DFT results

## outward diffusion of F at the Si-terminated TaSi2(10-12) surface, the most weakly bound atom of an adsorbed layer of 9.8 F atoms/nm² (10 per cell), with the others left on the surface, from its most stable site up to 2.15 Å deep to that on the surface
r2SCAN+rVV10 + harmonic transition-state theory on rescaled rev-vdW-DF2 geometries and vibrations results
remark: not checked against measurements; the layer reconstructs the surface, and other reconstructions may be lower; metastable, as a structure with a displaced host atom lies over 1 eV lower; the saddle leads to a state with another adatom moved
log10 k (k in s⁻¹) at 200 °C: 11.4
log10 k (k in s⁻¹) at 300 °C: 11.7
log10 k (k in s⁻¹) at 400 °C: 11.9